First-principles data

At the r2SCAN level, Cr2C in Pnnm (no spin) shows a formation energy of 0.06 eV per atom.